Calculated properties

crystal  space group  system  functional  remark  result  measured
ordered Ga0.5Al0.5P0.25As0.75  P-4m2  C substitutional on P (C_P), substitution level 1/4  r²SCAN  -  lattice constant a 3.921 Å; lattice constant c 11.16 Å; mean distance from the doped site to its 4 nearest neighbours 2.015 Å; change in volume per atom -3.412 %  -
TaMoS4  P-6m2  -  PBE+D3(BJ)  -  lattice constant a 3.226 Å; lattice constant c 11.99 Å  -
TiSnO4  I-4m2  -  r²SCAN  -  shear modulus (Hill average) 51.32 GPa; Young's modulus (Hill average) 141.1 GPa; energy of mixing from SnO2 and TiO2 in the I41/amd structure 38.64 meV/atom; Poisson's ratio (Hill average) 0.374; longitudinal speed of sound in a polycrystal 7.104 km/s; transverse speed of sound in a polycrystal 3.185 km/s  -
Sb3GaSe2S2Te2  Cm  -  vdW-DF-C09  -  formation energy -0.3 eV per atom  -
ordered In0.5Ga0.5Se0.5Te0.5  Cm  -  PET-OMat-S+D3(BJ) (machine-learned potential)  -  formation energy -0.4 eV per atom  -
ordered Al0.25In0.25Ga0.5Sb0.75As0.25  Pm  -  r²SCAN  -  calculated band gap 0.0 eV  -
TiMoSe4  Pmma  two-dimensional (2D) nanosheet, 3L  PBE+D3(BJ)  -  density of states within about 0.2 eV of the Fermi level 0.560 states/eV per atom  -
Hg3O2Cl2  P21/c  (010)-oriented surface, film 10.6 angstroms in thickness  r²SCAN  doubtful: the cells may differ in a second way, such as a distortion that only some of them made, so their differences needn't come from the stated change  ionization energy 7.2 eV  -
ordered Al0.6Ga0.4P0.8Sb0.2  Cm  -  GFN1-xTB (tight binding)  -  volume 22 Å³ per atom  -
Ca2Ag7  Cmcm  -  GGA-PBE  -  lattice constant a 9.553 Å; lattice constant b 5.578 Å; lattice constant c 14.26 Å; density 7.301 g/cm³; mean distance to the nearest neighbour 2.902 Å; shortest distance between two atoms 2.757 Å  -
PdPt2Co3O6  C2/m  -  PET-OMAD-S (machine-learned potential)  -  volume 10 Å³ per atom  -
ordered Mg0.5Zn0.5SiN2  Pc  -  PET-OMat-S (machine-learned potential)  -  volume 11 Å³ per atom  -
AlAs (aluminum arsenide)  I-4m2  neutral vacancy on the Al sublattice (V_Al), biaxially strained by -1% in the (001) plane, supercell of 32 atoms, aluminum-rich  MACE-MPA-0 (machine-learned potential)  -  formation energy 3.3 eV  -
Ba6PbSnO2  P4/mmm  -  PBE0  -  calculated band gap 0.6 eV  -
Ga2CO  R3m  (11-20) surface, 6.6 Å film  GGA-PBEsol  -  electron affinity 5.1 eV  -
ordered AlP0.4As0.4Sb0.2  Imm2  neutral vacancy on the P sublattice (V_P) (site 2 of 2), supercell size: 30 atoms, reference: pure elements  GGA-PBEsol  doubtful  formation energy 4.1 eV  -
Si3C  P-1  O substituting for C, 1 in 8  GGA-PBE  -  density of states within about 0.4 eV of the Fermi level 0.119 states/eV per atom  -
ordered Zr0.5Ti0.5Si  P21/m  (010)-oriented surface, film 7.4 angstroms in thickness  GGA-PBEsol  -  surface energy 2.1 J/m²  -
ordered Ta0.5Nb0.5SSe  P-6m2  -  PBE+D3(BJ)  doubtful  density of states within about 0.4 eV of the Fermi level 0.669 states/eV per atom  -
SnO (tin monoxide)  Pmn21  two-dimensional (2D) nanosheet, 3L  r2SCAN+rVV10  -  electron affinity 3.2 eV  SnO (P4/nmm): electron affinity 3.8 eV (printed film about 4 nm thick, UPS)
ordered AlP0.5Sb0.5  R3m  -  HSE  -  calculated widest gap near the Fermi level 1.153 eV; calculated gap between filled and empty levels 1.153 eV  -
C (carbon)  R-3m  two-dimensional (2D) nanosheet, 2L  rev-vdW-DF2  -  mean distance to the nearest neighbour 1.423 Å; height between the outermost atoms 3.490 Å; mean spacing of the layers 3.490 Å  -
Sr3P4  Fdd2  (010)-oriented surface, film 12.9 angstroms in thickness  HSE06@PBE  -  calculated band gap 1.6 eV  -
AuNiSb2  P-3m1  (11-20) surface, 6.3 Å film  GGA-PBE  doubtful  density of states within about 0.2 eV of the Fermi level 0.626 states/eV per atom  -
ZnCl2 (zinc chloride)  Pna21  (010)-oriented surface, film 15.6 angstroms in thickness  GGA-PBEsol  -  surface energy 0.3 J/m²  -
Ti2TaMo3  Cmmm  (010)-oriented surface, film 9.2 angstroms in thickness  GGA-PBEsol  -  work function 4.7 eV  -
ordered GaTeCl0.5I0.5  P2/m  -  PBE+D3(BJ)  doubtful  electron effective mass 0.39 electron masses  -
theta-alumina  -  -  HSE  -  calculated smallest direct gap 6.759 eV  Al2O3 (α, R-3c): band gap 8.8 eV (300 K)
CdHgSSe  R3m  -  SevenNet-0 (machine-learned potential)  -  volume 28 Å³ per atom  -
YInSi2O7  C2  -  GGA-PBEsol  doubtful  hole mass (harmonic mean over directions) 2.360 m_e  -
ordered In0.5Ga0.5P0.75Sb0.25  Cmm2  neutral vacancy on the In sublattice (V_In), supercell size: 32 atoms, reference: pure elements  PET-OMat-S (machine-learned potential)  -  formation energy 2.6 eV  -
Si3CGe2  I-4m2  P substituting for C, 1 in 5  DFT-LDA  -  substitution energy -2.3 eV  -